DFT results

hybrid DFT (HSE06) gives a defect pair of B at the C position and H at an interstitial site in zincblende SiC (in its lowest form at each charge) (remark: a charge isn't stable at this strain; not checked against measurements) a ΔE_f at -2% biaxial strain in the (001) plane, lowest-energy defect orientation, q = +1, E_F = E_VBM of 215 meV, a ΔE_f at +2% biaxial strain in the (001) plane, lowest-energy defect orientation, q = +1, E_F = E_VBM of -119 meV, an E_form(ε = -1%) − E_form(ε = 0), uniaxial σ ∥ [110], q = +1, E_F = E_V, lowest-energy orientation of 82 meV and an E_form(ε = +1%) − E_form(ε = 0), uniaxial σ ∥ [110], q = +1, E_F = E_V, lowest-energy orientation of -73 meV.

hybrid DFT (HSE06) predicts that As at an interstitial site in Si (in its lowest form at each charge) (remark: it may have changed its form) has a formation energy shift for q = 0 under -2% in-plane biaxial strain on (001), energetically preferred orientation of 68 meV.